Simulation summary

At the r2SCAN+rVV10 level, an O atom (bonded to Mo, and to Ga of the surface; one of 2 alike) of intact adsorbed MoO2Cl2 on bare GaAs(110) surface (coverage 0.74 × 10¹⁴ cm⁻²) shows an O-Mo bond distance of 1.73 Å, an oxygen–gallium bond distance to the surface of 2.14 Å and a height h above the top non-H atom of the adsorbate-free slab of 0.9 Å.

At the DFT (LDA) level, antipolar orthorhombic (Pbca) Hf0.5Zr0.5O2 with Fe on 6.25% of the cation sites and compensating vacancies on 1.56% of the O sites (stress-free, one quasi-random Hf15Zr15Fe2O63 cell) (remark: not checked against measurements) shows a pseudocubic short-axis length of 4.961 Å, a pseudocubic lattice parameter bpc, with apc ≤ bpc ≤ cpc of 5.018 Å and a longest pseudocubic lattice parameter of 5.175 Å.

According to r2SCAN+rVV10//rev-vdW-DF2, the reaction 4/3 IrAl(s) + IrCp(CO)2(g) → 2/3 Al2O3(s) + 7/3 Ir(s) + 23/4 C(s) + 5/4 CH4(g) (remark: this method missed its lab check, putting depositions too far uphill) has a ΔE_elec of reaction of -8.50 eV, a reaction free energy ΔG(T = 200 °C, pi = 1 bar for each gas) of -7.96 eV, a reaction free energy ΔG(T = 300 °C, pi = 1 bar for each gas) of -7.85 eV and a reaction free energy ΔG(T = 400 °C, pi = 1 bar for each gas) of -7.73 eV.

At the CCSD(T)//ωB97X-D3(BJ) level, the gas-phase electron-impact dissociative ionization e + MoF2(OH) → MoF(OH)⁺ + F + 2e (remark: not checked against measurements) shows a thermochemical threshold at 0 K of 13.31 eV.